First-principles data

## GaIn₇As₄Sb₄ (No. 6), substitutional selenium impurity at the arsenic site (site 4 of 4), 1 in 8
OFR2 results
remark: doubtful: it includes the strain energy of another functional's geometry
substitution energy: -0.29 eV

## In₃Zn₄La₂Mg (No. 21), substitutional silver impurity at the indium site (4-fold site), 1 in 9
PET-MAD-S 1.6 (machine-learned potential) results
substitution energy: 0.79 eV

## Pd2Si (P31m), Ni substituting for Si (site 2 of 2), 1 in 9
AM05 results
remark: doubtful: it includes the strain energy of another functional's geometry
substitution energy: 2.56 eV

## WRb₃O₃F₃ (No. 146), substitutional phosphorus impurity at the oxygen site, 1 in 9
PBEsol results
substitution energy: 5.65 eV

## Al₄Ga₃P₆As (No. 8), substitutional indium impurity at the gallium site (site 1 of 3), 1 in 9
PBEsol results
substitution energy: 0.46 eV

## AlInSc₂C (No. 123), substitutional tin impurity at the indium site, 1 in 6
PET-OMAD-S (machine-learned potential) results
substitution energy: -0.52 eV

## AlGa₅N₄As₂ (No. 8), substitutional antimony impurity at the nitrogen site (site 2 of 4), 1 in 12
PBEsol results
substitution energy: 1.39 eV

## GaMn₈Ti₃ (No. 156), substitutional magnesium impurity at the titanium site (next to 12 Mn and 4 Ti), 1 in 9
HSE06 results
remark: doubtful: the cells may differ in a second way, such as a distortion that only some of them made, so their differences needn't come from the stated change
substitution energy: 0.93 eV